Calculations on In2PtNiMg2Li2 [P-4m2] with r2SCAN yield a colour CIELAB (L*) of 80, a colour CIELAB (a*) of -5, a colour CIELAB (b*) of 21 and a colour CIELAB (C*) of 22.
With r2SCAN, we obtain for La2PtZn4Ga3 [P-4m2] a colour CIELAB (L*) of 81, a colour CIELAB (a*) of -1, a colour CIELAB (b*) of 6 and a colour CIELAB (C*) of 6.
Calculations on Zn5IrZr6 [Cmmm] with r2SCAN yield a colour CIELAB (L*) of 80, a colour CIELAB (a*) of -2, a colour CIELAB (b*) of 4 and a colour CIELAB (C*) of 5.
With r2SCAN, we obtain for GaVTiC [P-3m1] a colour CIELAB (L*) of 77, a colour CIELAB (a*) of 0.00, a colour CIELAB (b*) of 2 and a colour CIELAB (C*) of 2.
With r2SCAN, we obtain for Au2Pd6Zr [P4_2/mnm] a colour CIELAB (L*) of 79, a colour CIELAB (a*) of 2, a colour CIELAB (b*) of 2 and a colour CIELAB (C*) of 3.
Calculations on AuSn4 [I41/a] with r2SCAN yield a colour CIELAB (L*) of 90, a colour CIELAB (a*) of 1, a colour CIELAB (b*) of 1 and a colour CIELAB (C*) of 1.
Calculations on Y8P3OS4 [R-3m] with r2SCAN yield a colour CIELAB (L*) of 50, a colour CIELAB (a*) of 47, a colour CIELAB (b*) of 7 and a colour CIELAB (C*) of 47.
Calculations on Pd5Au2In [I4/mmm] with r2SCAN yield a colour CIELAB (L*) of 82, a colour CIELAB (a*) of 0.00, a colour CIELAB (b*) of 4 and a colour CIELAB (C*) of 5.